Simulation summary

PBE gives SrAl2HfO6 [P4/mmm] a hole effective mass (harmonic mean over directions) of 0.843 m_e. PBEsol gives MgZnW2O8 [P2] (+1% axial strain along [001] at fixed cross-section) (remark: doubtful) a hole effective mass (harmonic mean over directions) of 2.342 m_e. vdW-DF-cx gives vacancy-ordered double perovskite cesium chlorostannate [Fm-3m] (remark: doubtful) a hole effective mass (harmonic mean over directions) of 1.683 m_e. PBEsol gives copper(I) chromite [C2/m] (+1% (001) biaxial strain, out-of-plane dimension fixed) (remark: doubtful) a hole effective mass (harmonic mean over directions) of 2.689 m_e. PBE+D3(BJ) predicts that Hf2S3Se [P3m1] (at 4 GPa) (remark: doubtful: the gap is so narrow that the bands may be inverted) has a hole effective mass (harmonic mean over directions) of 0.397 m_e. r2SCAN predicts that aluminum orthoniobate [P-4m2] has a hole effective mass (harmonic mean over directions) of 1.073 m_e. PBEsol gives ZnCdIn4Se8 [C2] (+1% strain applied along the [001] axis) a hole effective mass (harmonic mean over directions) of 0.234 m_e, a strain energy Es of 0.326 meV per atom and an axial stress under uniaxial loading (tensile positive) of 0.453 GPa. PBEsol predicts that InYAl2N4 [P-42m] (ε_biax = +1% in the (110) plane) has a hole effective mass (harmonic mean over directions) of 1.391 m_e. r2SCAN predicts that TiSi3C4 [P3m1] has a hole effective mass (harmonic mean over directions) of 0.701 m_e. PW91 gives LS2 [Ccc2] (remark: doubtful) a hole effective mass (harmonic mean over directions) of 3.777 m_e. rev-vdW-DF2 gives Mo2SSe3 [Pmn21] (-1.6% biaxial strain in the (001) plane) a hole effective mass (harmonic mean over directions) of 1.094 m_e, a strain energy Es of 7.662 meV per atom and a half-trace of the in-plane stress tensor (compression negative) of -3.803 GPa. PBE gives CsGeI2Br [Pmmm] (ε_biax = +2% in the (001) plane) a hole effective mass (harmonic mean over directions) of 0.432 m_e, a strain energy Es of 3.554 meV per atom and a half-trace of the in-plane stress tensor (compression negative) of 0.686 GPa. LDA predicts that rock-salt rubidium bromide (at 4 GPa) has a hole effective mass (harmonic mean over directions) of 1.002 m_e. LDA gives a two-dimensional structure of Ge2PBr (in-plane εxx = εyy = -2%) a hole effective mass (harmonic mean over directions) of 0.267 m_e, a strain energy Es of 5.367 meV per atom and an average in-plane stress (tensile positive) of -2.218 N/m. PBE predicts that Ga4AlAs5 [R3m] (at the lattice parameters of Ga4AlP5) has a hole effective mass (harmonic mean over directions) of 0.156 m_e. r2SCAN predicts that AgInSeS [I212121] (on the lattice of AgGaSeS) has a hole effective mass (harmonic mean over directions) of 0.322 m_e. PBE predicts that ZnInAlO4 [Imma] has a hole effective mass (harmonic mean over directions) of 1.575 m_e. PBE+D3(BJ) predicts that Sn2S3Se [P3m1] (ε_biax = +0.5% in the (0001) plane) has a hole effective mass (harmonic mean over directions) of 0.661 m_e, a strain energy Es of 0.439 meV per atom and a half-trace of the in-plane stress tensor (compression negative) of 0.705 GPa. r2SCAN gives NbVMoO8 [Cm] a hole effective mass (harmonic mean over directions) of 2.081 m_e. mBJ predicts that SnHfSi2O8 [Imm2] has a hole effective mass (harmonic mean over directions) of 1.868 m_e. r2SCAN gives YScAl2N4 [Cm] a hole effective mass (harmonic mean over directions) of 0.556 m_e. PBEsol gives TlAsF6 [R-3] a hole effective mass (harmonic mean over directions) of 2.622 m_e. LDA gives ScAlN2 [P4/mmm] (+1.6% (110) biaxial strain, out-of-plane dimension fixed) a hole effective mass (harmonic mean over directions) of 0.261 m_e, a strain energy Es of 8.418 meV per atom and a half-trace of the in-plane stress tensor (compression negative) of 8.339 GPa. PBEsol gives GeSi3O8 [C2/m] (+1% strain applied along the [001] axis) a hole effective mass (harmonic mean over directions) of 1.274 m_e, a strain energy Es of 0.642 meV per atom and an axial stress under uniaxial loading (tensile positive) of 2.668 GPa.